Calculated properties

Ta3Al3B in Fd-3m by r²SCAN => L* value 77, redness (a*) 1, b* 4, metric chroma C*ab 5
V3WCr2 in P4/mmm by r²SCAN => L* value 80, redness (a*) -1, b* 0.00, metric chroma C*ab 1
RhPtBi2 in Pm by r²SCAN => L* value 84, redness (a*) 1, b* 1, metric chroma C*ab 2
NiRuP6 in C2/m by r²SCAN => L* value 74, redness (a*) 1, b* -2, metric chroma C*ab 2